crystal	symmetry	system	functional	remark	result
ThAu	Cmcm	-	r2SCAN	-	D(E_F) with spin-orbit interaction 0.77 per eV per atom
rhombohedral BiInTe2 (bismuth indium telluride)	R3m, No. 160	-	r2SCAN + SOC	The undoped crystal's own electrons and holes change the coefficient by 10 μV/K or more up to 10²⁰ per cm³ at 300 K, up to 10²⁰ at 600 K and up to 10²⁰ at 900 K, and the second set's often at heavier doping and lower temperature too. Those values hang on the overlap, and on giving electrons and holes the same relaxation time. r2SCAN can close a real gap. HSE06 gives these bands no gap	S_c (undoped, 900 K) -6 μV K⁻¹
monoclinic Mg-In-Ga compound MgIn3Ga2	C2/m, No. 12	-	r2SCAN	-	ΔE_hull 78 meV/atom
monoclinic FeVSe3 (iron vanadium selenide)	P2_1, No. 4	-	r2SCAN+rVV10	-	ΔE_hull 71 meV/atom; cohesive energy 4.22 eV per atom; crystal density 5.33 g/cm3
Ba2BiSbS5	Cmc21	-	r2SCAN + SOC	The undoped crystal's own electrons and holes change the coefficient by 10 μV/K or more up to 10²⁰ per cm³ at 300 K, up to 10²⁰ at 600 K and up to 10²⁰ at 900 K, and the second set's often at heavier doping and lower temperature too. Those values hang on the gap, and on giving electrons and holes the same relaxation time. r2SCAN can close a real gap. HSE06 gives these bands a gap of 0.22 eV	intrinsic Seebeck coefficient at 600 K with DOS scattering -3 μV K⁻¹; intrinsic Seebeck coefficient at 900 K with DOS scattering 27 μV K⁻¹
BaGa2Ge2O8	P21/c	La on Ba's site, in the growth that favours it most	r2SCAN with HSE06 band edges	further charges may be stable	defect formation enthalpy with the Fermi energy at midgap -0.15 eV
monoclinic Ca2N2S	C2/c, No. 15	-	r2SCAN shifted to the HSE06 gap	-	direct-transition absorption coefficient α(589 nm) 13 per μm
Rb8AuI4Br3	R-3m	197Au Mössbauer spectrum	r2SCAN+rVV10	-	electric quadrupole splitting at the gold nucleus -0.19 mm/s; electric field gradient (EFG) V_zz at gold nuclei -1.78 ×10²¹ V/m²; Au-site field-gradient asymmetry parameter 0.00
antiperovskite Co3AlC	-	-	r2SCAN	-	spin stiffness D 585 meV Å²; exchange stiffness 13 pJ/m
Na4Au2AsP	Amm2	197Au Mössbauer spectrum	r2SCAN	-	electric quadrupole splitting at the gold nucleus -5.38 mm/s; electric field gradient (EFG) V_zz at gold nuclei -49.1 ×10²¹ V/m²; Au-site field-gradient asymmetry parameter 0.46
monoclinic PtPuBr6 (platinum plutonium bromide)	C2/m, No. 12	-	r2SCAN+rVV10 shifted to the HSE06 gap	-	refractive index at 589 nm 1.57
tetragonal Sc-Co-Al compound Sc5Co4Al	P4/mmm, No. 123	-	r2SCAN + SOC	-	magnetocrystalline anisotropy coefficient -0.0001 MJ/m³; magnetocrystalline energy 0.00 meV per magnetic atom
monoclinic Sn(NH2)2F2	C2/m, No. 12	temperature: 300 K	r2SCAN+rVV10	-	b-axis lattice thermal conductivity 15 W/m-K
tetragonal V-Rh compound V8Rh	I4/mmm, No. 139	-	r2SCAN	-	stiffness coefficient c11 312 GPa; stiffness coefficient c12 130 GPa; stiffness coefficient c13 163 GPa; stiffness coefficient c33 312 GPa; stiffness coefficient c44 48.2 GPa; stiffness coefficient c66 26.2 GPa
monoclinic strontium gallate	P2_1/c, No. 14	O(i) defect	r2SCAN with HSE06 band edges	further charges may be stable	E(2-/0) - E_VBM 3.09 eV; E_CBM - E(2-/0) 1.84 eV
hexagonal YAgO2 (yttrium silver oxide)	P6_3/mmc, No. 194	n-type carriers	r2SCAN + SOC	-	Seebeck coefficient α for a doping density of 1e+21/cm³ at 900 K -78 μV K⁻¹